DFT results

MgAl₁₁N₈As₄ (P3m1, trigonal), middle dopant pair; HSE06 (remark: doubtful: it includes the strain energy of another functional's geometry); E(pair) − E(isolated defects) 0.843 eV